Calculated properties

When the AlRuCrHf(110) surface [F-43m] (t_film = 6.6 Å) is calculated with mBEEF (remark: doubtful: it includes the strain energy of another functional's geometry), the surface energy γ is 2.3 J/m^2. When the KRb4H5(11-20) surface [R-3m] (t_film = 8.3 Å) is calculated with DFT-HSE06, the surface energy γ is 0.3 J/m^2. We ran DFT (LDA) on the Ni3Ru4(001) surface [C2/m] (t_film = 15.2 Å) (remark: doubtful: it includes the strain energy of another functional's geometry) and found that its surface energy γ is 3.3 J/m^2. We ran DFT-PBEsol on the PdRu3Zr2Si3(010) surface [Amm2] (t_film = 10.9 Å) and found that its surface energy γ is 2.5 J/m^2. We ran SevenNet-l3i5 (machine-learned potential) on the (110) surface plane of brannerite (Ti2UO6) (t_film = 13.7 Å) and found that its surface energy γ is 0.7 J/m^2. When the WSi2C3(010) surface [Imm2] (t_film = 19.1 Å) is calculated with vdW-DF-cx (remark: doubtful: it includes the strain energy of another functional's geometry), the surface energy γ is 1.8 J/m^2. We ran PET-OMat-S (machine-learned potential) on the Al2CuAu6(001) surface [Fmmm] (t_film = 12.4 Å) and found that its surface energy γ is 0.9 J/m^2. We ran DFT-PBEsol on the (001) surface of Ti2As [Pnma] (8.1 Å film) and found that its surface energy γ is 2.0 J/m^2. We ran DFT-r2SCAN on the cristobalite-type GeO2(100) surface [P4_12_12] (t_film = 7.5 Å) and found that its surface energy γ is 0.5 J/m^2. We ran HSE12s on the Y6GeTe3Se2(010) surface [C2/m] (t_film = 18.6 Å) (remark: doubtful: it includes the strain energy of another functional's geometry) and found that its surface energy γ is 0.8 J/m^2. We ran DFT-r2SCAN on the Pb7Se6Te(100) surface [C2/m] (t_film = 13.6 Å) and found that its surface energy γ is 0.3 J/m^2. When the Al4RhRu3(100) surface [I4/mmm] (t_film = 10.5 Å) is calculated with DFT-r2SCAN, the surface energy γ is 2.5 J/m^2. When the InPd2Hf(110) surface [P4/mmm] (t_film = 7.1 Å) is calculated with r2SCAN+SOC (remark: doubtful: it includes the strain energy of another functional's geometry), the surface energy γ is 1.2 J/m^2. We ran PET-MAD-S 1.6 (machine-learned potential) on the ZnCu2SiS3Se(010) surface [Cm] (t_film = 3.7 Å) and found that its surface energy γ is 0.6 J/m^2. We ran DFT-HSE06 on the Ge3Se4(110) surface [C2/m] (t_film = 14.3 Å) (remark: doubtful: it includes the strain energy of another functional's geometry) and found that its surface energy γ is 0.0 J/m^2. We ran PET-MAD-S 1.6 (machine-learned potential) on the (100) surface of Mg2Zn3S4Se [I-4m2] (5.8 Å film) and found that its surface energy γ is 0.6 J/m^2. When the (001) surface of Hf2CuSi4 [Cmcm] (3.6 Å film) is calculated with PET-OMAD-S (machine-learned potential), the surface energy γ is 1.9 J/m^2. When the (100) surface of AuCu2SiS4 [I-42m] (5.4 Å film) is calculated with DFT-PBEsol, the surface energy γ is 0.6 J/m^2. When the (101) surface of Y5Pd4In [P4/mmm] (10.3 Å film) is calculated with DFT-r2SCAN (remark: doubtful: the cells may differ in a second way, such as a distortion that only some of them made, so their differences needn't come from the stated change), the surface energy γ is 1.4 J/m^2. We ran HISS on the CuCo2Sc4(10-11) surface [R-3m] (t_film = 11.2 Å) (remark: doubtful: it includes the strain energy of another functional's geometry) and found that its surface energy γ is 1.7 J/m^2. We ran r2SCAN+SOC on the (001) surface of Zr2MoGe6 [C222] (6.9 Å film) (remark: doubtful: it includes the strain energy of another functional's geometry) and found that its surface energy γ is 1.5 J/m^2. When the Zr5Mg4(100) surface [I4/mmm] (t_film = 9.4 Å) is calculated with HSE12s (remark: doubtful: it includes the strain energy of another functional's geometry), the surface energy γ is 1.5 J/m^2. We ran DFT-r2SCAN on the (010) surface of CoCu7 [P21/m] (6.2 Å film) (remark: doubtful) and found that its surface energy γ is 1.8 J/m^2. We ran r2SCAN+D3(BJ) on the Nb9Ta(101) surface [P4/mmm] (t_film = 6.4 Å) and found that its surface energy γ is 3.1 J/m^2.